1. Li2SO4 [I4/m]: r2SCAN meta-GGA high-frequency dielectric constant 1.96
2. Ni2TlS3 [P-3m1, no. 164]: r²SCAN+rVV10 enthalpy of formation -0.49 eV per atom